bare Co(0001), Co atom (in C11H10Co2O5; bonded to 5 C, and to 2 Co of the surface) of the adsorbed product of the step CCTBA → CO* + C11H10Co2O5* (CCTBA dissociates at its Co-C bond), coverage 1.19 per nm²
functional: RPBE ΔSCF on r2SCAN+rVV10 geometries
remark: its lab check passed, but had no case like this; its calibration, in a metal, may not carry over; the product may have lower forms; less sure for a transition metal in a compound
Co 2p3/2 core-level binding energy (CLBE, Fermi-level reference, aligned to one measured peak): 779.11 eV